Simulation summary

ZnCd5Se2Te4 [P3m1, trigonal] by LC-ωPBE => calculated direct gap Eg,dir 5.529 eV
La3YSe6 [P3m1] by DFT-PBEsol => elastic stiffness coefficient c13 48.57 GPa, elastic stiffness coefficient c33 49.34 GPa, elastic stiffness coefficient c44 35.51 GPa, Voigt-Reuss-Hill Poisson ratio ν_VRH 0.369, polycrystalline longitudinal elastic wave velocity vl 3.579 km/s, transverse elastic wave velocity in the polycrystal 1.630 km/s
SrCaAu2Sn2 [P-3m1, trigonal] by DFT-HSE06 => N(E) within ~0.2 eV of EF 0.269 states/eV per atom
Cs2SnGeF2Br4 [Pm] by r²SCAN+SOC => volume per atom 31 A^3/atom